First-principles data

Crystal  Space group  Functional  Fröhlich scattering fraction for holes in the impurity-free crystal at 600 K [%]  Best-to-worst-axis S²σ ratio at 600 K from AMSET, at the hole concentration that maximises the best-axis S²σ  Maximum p-type power factor along the best axis at 600 K from AMSET [μW/(cm K²)]  σ (p = 10¹⁹ cm⁻³, 600 K, AMSET) [S/cm]  AMSET carrier mobility at a p-type doping level of 10¹⁹ cm⁻³ and T = 600 K [cm²/Vs]
Cd₃Te₂S  P3m1  AMSET without the carriers' screening of phonons (r2SCAN's bands fitted to HSE06's, with spin-orbit coupling)  93  60.7  6.8  40  25
Pb₂SeS  R3̄m  AMSET without the carriers' screening of phonons (r2SCAN's bands fitted to HSE06's, with spin-orbit coupling)  98  1.0  10.8  167  104
InZnPSe  R3m  AMSET without the carriers' screening of phonons (r2SCAN's bands fitted to HSE06's, with spin-orbit coupling)  94  1.4  20.0  34  21
Sr₃Ge₂O₇  I4/mmm  AMSET without the carriers' screening of phonons (r2SCAN's bands fitted to HSE06's, with spin-orbit coupling)  97  4.9  5.4  1  1
Cd2GeSiP4  I-4  AMSET without the carriers' screening of phonons (r2SCAN's bands fitted to HSE06's, with spin-orbit coupling)  93  1.0  29.5  64  40
TlNaTe  P4/nmm  AMSET without the carriers' screening of phonons (r2SCAN's bands fitted to HSE06's, with spin-orbit coupling)  90  9.0  28.1  18  11
Sr3P4  Fdd2  AMSET without the carriers' screening of phonons (r2SCAN's bands fitted to HSE06's, with spin-orbit coupling)  94  2.0  11.7  4  3
Bi₂CaTe₄  R3̄m  AMSET without the carriers' screening of phonons (r2SCAN's bands fitted to HSE06's, with spin-orbit coupling)  92  5.6  4.4  67  27